Relaxed structures from a DFT study of the aqueous cleavage of the Si-O bond of SiF3-OSi(OH)3 (a cluster model of SiO2) by H3PO4; 6 further explicit waters

They can include metastable forms and fragments. Learned potentials proposed many of the starting structures.

The reactants' complex (3 F, 18 H, 14 O, 1 P and 2 Si atoms, singlet), relaxed in B3LYP-D4 in a continuum of water:
38
pbc="F F F"
O 2.413 2.285 -0.91
Si 1.418 1.105 -1.414
O 1.864 -0.371 -0.876
O 1.375 1.133 -3.029
O -0.096 1.393 -0.81
Si -1.214 2.367 -0.269
F -0.617 3.573 0.578
F -2.007 3.082 -1.447
F -2.293 1.66 0.647
O 0.184 1.198 2.301
P 1.764 1.019 2.357
O 2.132 0.886 3.917
O 2.175 -0.301 1.75
O 2.366 2.261 1.771
O -0.773 -0.18 -4.027
O -1.993 -1.694 -0.221
O -1.301 -1.02 2.224
O -2.563 0.11 -1.934
O 0.853 -2.605 2.029
O 0.297 -2.644 -0.685
H 2.483 2.37 0.082
H 2.037 -0.422 0.11
H 0.628 0.656 -3.473
H -0.362 0.361 2.338
H 1.94 1.683 4.44
H 1.434 -1.798 2.019
H -1.1 0.165 -4.873
H -0.589 -1.119 -4.193
H -2.227 -0.943 -0.886
H -1.86 -1.327 0.709
H -1.93 -1.153 2.95
H -0.607 -1.726 2.313
H -3.46 -0.005 -2.283
H -1.961 0.012 -2.712
H 0.559 -2.83 0.247
H 1.242 -3.221 2.667
H -1.061 -2.096 -0.483
H 0.851 -1.865 -0.924

The products' complex (3 F, 18 H, 14 O, 1 P and 2 Si atoms, singlet), relaxed in B3LYP-D4 in a continuum of water:
38
pbc="F F F"
O -3.554 2.282 -0.524
Si -1.979 1.846 -0.5
O -1.182 2.189 -1.884
O -1.379 2.72 0.732
O -1.806 0.221 -0.296
Si -0.239 -1.206 2.873
F 1.202 -1.234 3.79
F -1.079 -0.874 4.229
F -1.687 -1.146 1.981
O 0.321 0.107 1.979
P 1.709 0.799 1.757
O 2.677 -0.08 1.051
O 1.395 2.142 1.039
O 2.207 1.296 3.177
O -0.321 -3.523 -0.249
O -1.213 0.376 -3.838
O 1.584 2.236 -1.451
O -0.23 -1.381 -1.589
O 2.16 -0.467 -1.539
O -0.003 -2.766 2.351
H -4.15 1.856 -1.157
H -1.213 1.537 -2.642
H -0.433 2.607 0.957
H 2.215 0.577 3.839
H 1.532 2.18 -0.015
H 0.738 -1.036 -1.571
H -0.259 -3.283 0.71
H -1.172 -3.979 -0.352
H 2.451 -0.42 -0.587
H -0.591 0.582 -4.554
H 0.637 2.302 -1.713
H 1.85 1.319 -1.694
H -0.819 -0.716 -1.099
H -0.274 -2.274 -1.055
H 2.831 -0.975 -2.021
H -0.856 -0.426 -3.419
H 0.799 -3.192 2.691
H -1.869 -0.196 0.593

An intermediate (3 F, 18 H, 14 O, 1 P and 2 Si atoms, singlet), relaxed in B3LYP-D4 in a continuum of water:
38
pbc="F F F"
O -0.559 2.877 2.004
Si 0.658 1.928 1.479
O 2.013 2.207 2.357
O 1.01 2.35 -0.058
O 0.186 0.385 1.555
Si 0.092 -1.148 2.107
F -1.583 -1.003 2.416
F 1.809 -1.367 1.927
F 0.293 -1.565 3.669
O -1.988 -1.858 -0.718
P -0.682 -2.557 -0.49
O -0.875 -4.139 -0.602
O 0.444 -2.229 -1.449
O -0.167 -2.358 0.986
O -2.715 0.568 -0.76
O -0.948 1.894 -1.972
O -2.8 1.306 1.752
O 0.575 -0.076 -3.101
O 2.618 0.826 -1.596
O 2.658 -1.508 -0.515
H -1.453 2.461 1.968
H 2.007 2.007 3.305
H 1.691 1.838 -0.565
H -2.384 -0.408 -0.728
H -1.634 -4.489 -0.104
H 1.765 -1.869 -0.932
H -2.79 0.896 0.193
H -1.986 1.138 -1.251
H -0.451 1.21 -2.484
H -0.302 2.187 -1.289
H -3.67 1.475 2.148
H -2.467 0.47 2.15
H 0.597 -0.328 -4.037
H 0.439 -0.911 -2.586
H 3.407 1.184 -2.032
H 1.969 0.589 -2.312
H 2.759 -0.563 -0.893
H 2.462 -1.421 0.46

An intermediate (3 F, 18 H, 14 O, 1 P and 2 Si atoms, singlet), relaxed in B3LYP-D4 in a continuum of water:
38
pbc="F F F"
O -2.51 -0.316 -2.453
Si -1.195 0.168 -1.609
O -0.95 1.716 -2.059
O 0.074 -0.788 -2.007
O -1.451 0.112 -0.004
Si -1.936 -0.876 1.221
F -3.487 -0.775 1.714
F -2.358 -2.145 0.167
F -1.545 0.365 2.377
O 2.069 -0.941 -0.206
P 2.415 0.165 0.755
O 1.865 1.537 0.474
O 1.941 -0.356 2.188
O 3.997 0.361 0.842
O -0.19 2.467 1.641
O 0.918 -3.101 0.529
O -1.518 3.625 -0.18
O -0.512 -3.505 -1.557
O 1.555 2.528 -2.047
O -0.866 -1.912 1.994
H -2.95 -1.132 -2.17
H 0.003 2.025 -2.14
H 0.846 -0.803 -1.381
H 4.504 -0.464 0.94
H -0.757 2.962 0.923
H 2.085 0.27 2.919
H -0.72 1.675 1.935
H 0.651 2.095 1.172
H 0.396 -3.37 -0.319
H 0.211 -2.729 1.157
H -2.464 3.695 0.026
H 2.132 2.058 -2.668
H -0.307 -2.628 -1.953
H -1.371 -3.353 -1.12
H 1.787 2.172 -1.155
H 1.46 -2.274 0.257
H -0.368 -1.499 2.717
H -1.452 2.974 -0.922

An intermediate (3 F, 18 H, 14 O, 1 P and 2 Si atoms, singlet), relaxed in B3LYP-D4 in a continuum of water:
38
pbc="F F F"
O 2.801 -0.413 2.214
Si 1.25 -0.635 1.863
O 0.806 -2.043 2.524
O 0.243 0.528 2.456
O 1.006 -0.736 0.193
Si 1.087 0.7 -1.085
F 2.741 0.358 -1.304
F 0.697 -0.448 -2.237
F 1.486 1.651 0.256
O -0.617 1.024 -0.761
P -2.057 0.792 -1.244
O -2.996 1.097 -0.023
O -2.49 1.659 -2.386
O -2.252 -0.714 -1.655
O -1.785 -2.701 2.072
O -2.437 -0.054 2.255
O 4.478 0.959 0.688
O -0.797 -2.513 -0.412
O -0.628 2.753 -3.684
O 1.174 2.041 -2.208
H 3.438 0.126 1.663
H -0.135 -2.345 2.46
H 0.339 1.399 2.035
H -1.721 -1.414 -1.167
H 5.319 0.489 0.573
H -0.536 2.333 -4.557
H -2.31 -3.363 2.548
H -2.221 -1.825 2.211
H -2.784 0.635 0.852
H -1.508 0.221 2.45
H 3.986 0.817 -0.148
H -1.453 2.327 -3.22
H -0.578 -3.325 -0.894
H -1.23 -2.777 0.441
H 0.226 2.429 -3.047
H -2.978 0.286 2.984
H 2.047 2.168 -2.606
H 0.389 -1.487 -0.098

An intermediate (3 F, 18 H, 14 O, 1 P and 2 Si atoms, singlet), relaxed in B3LYP-D4 in a continuum of water:
38
pbc="F F F"
O 1.566 0.428 2.944
Si 0.553 -0.368 1.93
O 0.352 -1.951 2.372
O -0.908 0.347 2.122
O 1.093 -0.475 0.432
Si 1.448 0.451 -0.944
F 2.733 -0.548 -1.44
F 0.421 -0.457 -1.967
F 2.526 1.481 -0.181
O 0.15 1.612 -0.653
P -0.937 2.322 -1.482
O -1.417 3.534 -0.594
O -0.462 2.795 -2.816
O -2.164 1.355 -1.678
O 0.171 -3.565 0.304
O 2.463 -3.207 -0.804
O -2.762 -0.295 0.258
O -1.408 -2.246 -1.143
O -1.19 3.047 2.01
O 1.859 1.486 -2.584
H 2.52 0.295 2.838
H -0.019 -2.171 3.24
H -0.971 1.336 2.117
H -2.422 0.765 -0.9
H -2.168 -0.084 1.022
H -0.415 3.516 2.361
H 1.082 -3.45 -0.159
H 0.231 -3.04 1.16
H 2.57 -2.263 -1.055
H 2.59 -3.71 -1.623
H -3.669 -0.298 0.6
H 1.082 2.036 -2.887
H -2.001 -1.68 -0.594
H -0.53 -3.05 -0.29
H -1.937 3.351 2.552
H -1.376 3.375 0.396
H 2.118 0.928 -3.336
H -0.773 -1.601 -1.528

An intermediate (3 F, 18 H, 14 O, 1 P and 2 Si atoms, singlet), relaxed in B3LYP-D4 in a continuum of water:
38
pbc="F F F"
O 1.795 0.482 2.669
Si 0.858 -0.673 1.969
O 1.214 -2.192 2.518
O -0.703 -0.407 2.428
O 1.08 -0.739 0.395
Si 1.673 0.21 -0.92
F 2.923 -0.9 -1.198
F 0.613 -0.645 -1.989
F 2.653 1.163 0.121
O 0.279 1.441 -0.543
P -1.086 1.906 -0.971
O -1.684 2.868 0.104
O -1.116 2.756 -2.259
O -2.08 0.728 -1.235
O 0.68 -4.04 0.526
O -2.317 -1.241 0.457
O -1.422 2.21 2.625
O -0.729 -2.638 -1.049
O 0.45 2.036 -4.058
O 2.142 1.189 -2.288
H 2.339 0.952 2.008
H 0.946 -2.447 3.413
H -0.979 0.535 2.55
H -2.179 0.002 -0.539
H -0.73 2.736 3.06
H -0.501 2.441 -3.062
H 1.514 -4.329 0.124
H 0.937 -3.451 1.276
H -3.209 -1.522 0.715
H -1.826 -0.988 1.285
H -2.232 2.376 3.135
H 1.154 1.653 -3.437
H -1.413 -2.185 -0.451
H -0.123 -3.217 -0.429
H 0.113 1.289 -4.577
H -1.579 2.605 1.073
H 2.714 1.925 -2.031
H -0.167 -1.89 -1.417

An intermediate (3 F, 18 H, 14 O, 1 P and 2 Si atoms, singlet), relaxed in B3LYP-D4 in a continuum of water:
38
pbc="F F F"
O 2.709 0.112 2.392
Si 1.221 -0.33 1.971
O 0.864 -1.786 2.583
O 0.098 0.731 2.533
O 1.1 -0.431 0.292
Si 1.112 1.042 -1.005
F 2.793 0.827 -1.147
F 0.847 -0.167 -2.134
F 1.346 1.999 0.365
O -0.654 1.177 -0.711
P -2.031 0.764 -1.198
O -3.066 0.958 -0.058
O -2.568 1.641 -2.344
O -2.053 -0.71 -1.703
O -1.614 -2.682 1.945
O -2.506 -0.098 2.213
O 4.63 -0.153 0.587
O -0.505 -2.373 -0.473
O -0.843 2.499 -3.917
O 1.067 2.348 -2.118
H 3.473 -0.033 1.762
H -0.033 -2.181 2.438
H 0.145 1.617 2.134
H -1.46 -1.39 -1.233
H 4.861 -1.073 0.385
H -0.666 1.875 -4.64
H -2.088 -3.404 2.385
H -2.132 -1.856 2.097
H -2.857 0.525 0.848
H -1.616 0.259 2.453
H 4.069 0.144 -0.161
H -1.862 1.989 -3.06
H -0.198 -3.157 -0.956
H -0.96 -2.687 0.351
H -0.043 2.451 -3.309
H -3.109 0.171 2.923
H 1.941 2.61 -2.438
H 0.588 -1.229 -0.052

An intermediate (3 F, 18 H, 14 O, 1 P and 2 Si atoms, singlet), relaxed in B3LYP-D4 in a continuum of water:
38
pbc="F F F"
O 2.862 -0.712 1.998
Si 1.289 -0.867 1.735
O 0.846 -2.32 2.283
O 0.347 0.262 2.475
O 0.936 -0.817 0.074
Si 1.039 0.655 -1.078
F 2.677 0.332 -1.366
F 0.62 -0.353 -2.336
F 1.477 1.552 0.277
O -0.63 1.066 -0.77
P -2.095 0.869 -1.214
O -2.97 1.067 0.078
O -2.572 1.815 -2.261
O -2.303 -0.606 -1.726
O -1.763 -2.897 1.869
O -2.355 -0.26 2.254
O 4.459 0.897 0.631
O -0.861 -2.52 -0.618
O -0.658 3.295 -3.302
O 1.218 2.11 -2.152
H 3.471 -0.083 1.513
H -0.102 -2.605 2.232
H 0.458 1.172 2.152
H -1.793 -1.346 -1.283
H 5.325 0.491 0.472
H -1.459 2.809 -2.95
H -2.289 -3.582 2.311
H -2.176 -2.025 2.082
H -2.722 0.537 0.902
H -1.425 -0.008 2.464
H 3.973 0.807 -0.214
H -0.737 4.207 -2.981
H -0.636 -3.29 -1.163
H -1.273 -2.854 0.222
H 0.423 2.613 -2.629
H -2.891 0.031 3.008
H 1.991 2.11 -2.739
H 0.298 -1.551 -0.25

An intermediate (3 F, 18 H, 14 O, 1 P and 2 Si atoms, singlet), relaxed in B3LYP-D4 in a continuum of water:
38
pbc="F F F"
O -0.562 2.884 2.007
Si 0.659 1.937 1.484
O 2.018 2.244 2.345
O 0.99 2.333 -0.063
O 0.201 0.391 1.597
Si 0.099 -1.134 2.161
F -1.593 -1.008 2.382
F 1.792 -1.374 2.052
F 0.212 -1.532 3.739
O -1.95 -1.892 -0.717
P -0.661 -2.574 -0.426
O -0.773 -4.148 -0.584
O 0.479 -2.198 -1.407
O -0.126 -2.355 1.02
O -2.715 0.56 -0.77
O -0.965 1.897 -1.965
O -2.802 1.306 1.732
O 0.568 -0.025 -3.168
O 2.621 0.88 -1.6
O 2.7 -1.603 -0.498
H -1.455 2.467 1.963
H 2.023 2.057 3.295
H 1.676 1.826 -0.577
H -2.384 -0.403 -0.733
H -1.534 -4.554 -0.134
H 1.458 -1.986 -1.008
H -2.795 0.89 0.183
H -1.981 1.136 -1.264
H -0.468 1.234 -2.503
H -0.313 2.174 -1.278
H -3.673 1.474 2.126
H -2.469 0.471 2.13
H 0.586 -0.251 -4.11
H 0.416 -0.866 -2.684
H 3.376 1.305 -2.035
H 1.988 0.625 -2.317
H 2.816 -0.681 -0.843
H 2.539 -1.504 0.465

An intermediate (3 F, 18 H, 14 O, 1 P and 2 Si atoms, singlet), relaxed in B3LYP-D4 in a continuum of water:
38
pbc="F F F"
O 1.157 -0.831 2.634
Si 0.352 -2.083 1.932
O 1.002 -3.527 2.348
O -1.156 -2.124 2.523
O 0.326 -1.885 0.321
Si 1.12 -1.622 -1.092
F 2.656 -1.579 -0.348
F -0.383 -1.667 -1.951
F 1.603 -2.909 -1.969
O -1.421 1.12 -0.062
P -2.69 0.224 0.198
O -2.824 -0.213 1.61
O -3.93 1.058 -0.268
O -2.61 -0.951 -0.844
O -3.603 1.624 -2.798
O 2.283 1.717 -0.164
O 3.733 -0.623 1.963
O 0.478 1.543 1.643
O -0.713 1.421 -2.695
O 1.391 -0.068 -1.662
H 2.14 -0.748 2.471
H 1.912 -3.726 2.078
H 3.547 -0.868 1.034
H -1.72 -1.216 -1.202
H -0.744 1.262 0.678
H -0.922 1.503 -1.738
H -3.849 2.526 -3.056
H -3.878 1.327 -1.249
H 2.258 2.573 -0.628
H -1.801 -1.436 2.213
H 4.01 0.306 1.929
H 0.658 0.356 -2.172
H 0.703 0.705 2.136
H 0.35 2.245 2.301
H -0.354 2.283 -2.956
H 1.59 1.743 0.596
H 1.957 0.964 -0.833
H -2.629 1.576 -2.924

The products' complex (3 F, 18 H, 14 O, 1 P and 2 Si atoms, singlet), relaxed in B3LYP-D4 in a continuum of water:
38
pbc="F F F"
O 2.9 -0.998 2.584
Si 1.372 -1.162 2.06
O 0.632 -2.224 3.053
O 0.525 0.255 2.193
O 1.417 -1.659 0.504
Si 1.092 1.932 -1.107
F 1.316 2.252 0.545
F 0.845 1.586 -2.758
F 1.128 3.524 -1.434
O -0.443 1.326 -0.717
P -1.814 0.882 -1.274
O -2.821 0.894 -0.115
O -2.379 1.857 -2.318
O -1.684 -0.508 -1.935
O -1.935 -2.516 2.036
O -2.141 0.222 2.195
O 4.272 0.671 0.985
O -1.008 -2.474 -0.492
O -1.181 2.125 -4.501
O 2.478 1.026 -1.084
H 3.486 -0.409 2.034
H -0.297 -2.454 2.819
H 0.804 1.015 1.638
H -1.425 -1.316 -1.338
H 5.076 0.289 0.601
H -1.371 1.426 -5.148
H -2.632 -3.105 2.366
H -2.245 -1.596 2.195
H -2.522 0.628 0.858
H -1.15 0.302 2.273
H 3.665 0.816 0.22
H -1.925 1.939 -3.261
H -1.051 -3.336 -0.935
H -1.474 -2.575 0.382
H -0.278 1.941 -4.172
H -2.527 0.769 2.897
H 2.717 0.601 -1.922
H 0.579 -1.945 0.074

The reactants' complex (3 F, 18 H, 14 O, 1 P and 2 Si atoms, singlet), relaxed in B3LYP-D4 in a continuum of water:
38
pbc="F F F"
O -2.886 0.523 -0.535
Si -2.186 0.138 -1.936
O -1.069 1.213 -2.445
O -3.304 0.062 -3.117
O -1.45 -1.332 -1.834
Si -0.715 -2.524 -1.105
F -0.785 -2.471 0.476
F -1.431 -3.891 -1.497
F 0.79 -2.718 -1.557
O 0.732 -0.156 -0.199
P 1.931 0.471 -0.99
O 1.459 0.372 -2.49
O 2.018 1.99 -0.588
O 3.247 -0.184 -0.797
O 3.435 -2.623 0.442
O -1.871 0.534 1.93
O 1.796 -2.69 2.612
O 0.703 -0.284 2.361
O -1.579 3.227 1.452
O -0.291 3.199 -0.874
H -2.437 0.465 0.351
H -0.875 2.014 -1.877
H -4.022 -0.585 -3.045
H 0.784 -0.147 0.819
H 0.514 0.671 -2.625
H 1.152 2.507 -0.682
H 2.395 -2.702 1.819
H 4.366 -2.726 0.69
H -0.992 0.154 2.168
H -2.495 0.222 2.602
H 1.085 -1.194 2.536
H 1.149 -3.395 2.453
H 3.383 -1.744 -0.005
H 1.252 0.348 2.851
H -1.691 2.281 1.712
H -1.058 3.628 2.164
H -0.28 4.095 -1.244
H -0.775 3.254 0.002

An intermediate (3 F, 18 H, 14 O, 1 P and 2 Si atoms, singlet), relaxed in B3LYP-D4 in a continuum of water:
38
pbc="F F F"
O 1.09 -0.783 2.606
Si 0.37 -2.11 1.957
O 1.09 -3.496 2.446
O -1.151 -2.21 2.502
O 0.367 -1.983 0.333
Si 1.183 -1.683 -1.048
F 2.697 -1.58 -0.294
F -0.266 -1.683 -1.955
F 1.718 -2.924 -1.949
O -1.528 1.181 -0.166
P -2.711 0.188 0.12
O -2.743 -0.321 1.513
O -4.038 0.939 -0.229
O -2.611 -0.927 -0.993
O -3.986 1.903 -2.649
O 2.541 1.636 -0.16
O 3.703 -0.576 2.087
O 0.367 1.572 1.504
O -0.42 1.277 -2.682
O 1.423 -0.073 -1.593
H 2.078 -0.68 2.494
H 2.021 -3.647 2.226
H 3.59 -0.829 1.151
H -1.708 -1.216 -1.278
H -0.801 1.316 0.548
H -0.937 1.421 -1.857
H -4.162 2.857 -2.687
H -4.061 1.338 -1.164
H 2.644 2.478 -0.632
H -1.792 -1.536 2.151
H 3.983 0.353 2.061
H 0.678 0.444 -2.1
H 0.587 0.742 2.005
H 0.168 2.25 2.168
H -0.1 2.154 -2.947
H 1.81 1.777 0.492
H 1.976 0.625 -1.023
H -3.069 1.806 -2.959
